First-principles data

tetragonal potassium magnesium arsenide (KMgAs) (P4/nmm, no. 129)
functional: HSE06
calculated E_gap: 2.02 eV

hexagonal LiSiN (P6₃mc, no. 186)
functional: r²SCAN+rVV10
calculated E_gap: 0.61 eV

tetragonal calcium gold fluoride (CaAu₂F₈) (I4/m, no. 87)
functional: HSE06
calculated E_gap: 3.83 eV

orthorhombic scandium manganese cobalt silicide (ScMnCo₂Si₂) (Pmn2₁, no. 31)
functional: r²SCAN
calculated E_gap: 0.00 eV

hexagonal BaPbTeO₆ (P6̄c2, no. 188)
functional: HSE06
calculated E_gap: 3.26 eV

monoclinic WON (P2₁/c, no. 14)
functional: HSE06
calculated E_gap: 0.00 eV

NaCuSe (F-43m)
functional: HSE06
calculated E_gap: 1.18 eV

monoclinic barium cobalt fluoride (BaCoF₅) (P2₁, no. 4)
functional: r²SCAN
calculated E_gap: 2.15 eV

brucite Mg(OH)2 (P-3m1)
functional: HSE06
calculated E_gap: 6.45 eV

tetragonal sodium beryllium phosphide (NaBeP) (P4/nmm, no. 129), start: r²SCAN
functional: GW (G0W0 from r²SCAN)
calculated E_gap: 2.71 eV

CoMnS2 (Pna21)
functional: HSE06
calculated E_gap: 2.33 eV

orthorhombic TlNO₃ (Pnma, no. 62)
functional: PBEsol
calculated E_gap: 3.04 eV

orthorhombic intermetallic LuThRu (Pnma, no. 62)
functional: r²SCAN
calculated E_gap: 0.00 eV

rhombohedral KPF₆ (R3̄, no. 148)
functional: HSE06
calculated E_gap: 9.70 eV

BaAgP (P63/mmc)
functional: HSE06
calculated E_gap: 0.74 eV

tetragonal AgBaSF (P4/nmm, no. 129)
functional: HSE06
calculated E_gap: 2.52 eV

rhombohedral manganese telluride (MnTe₂) (R3̄m, no. 166)
functional: r²SCAN+rVV10
calculated E_gap: 0.00 eV

PbSe (P63/mmc)
functional: r²SCAN+rVV10
calculated E_gap: 0.34 eV
experimental value: PbSe (NaCl type, Fm-3m): band gap 0.26 eV (at L)

RbNa(NO3)2 (R3m)
functional: HSE06
calculated E_gap: 4.79 eV

YCuSn (P63mc)
functional: PBE
calculated E_gap: 0.00 eV

orthorhombic CuZn₂GaPoTe₃ (Pmn2₁, no. 31)
functional: HSE06
calculated E_gap: 1.39 eV

monoclinic yttrium magnesium hafnium sulfide (Y₂MgHfS₆) (P2₁/c, no. 14)
functional: HSE06
calculated E_gap: 2.73 eV

rhombohedral Cs₃OCl (R3̄, no. 148)
functional: an optimally tuned hybrid with spin-orbit coupling
calculated E_gap: 3.33 eV

elpasolite Rb₂NaLuF₆
functional: DD-r²SCANH with spin-orbit coupling
calculated E_gap: 12.43 eV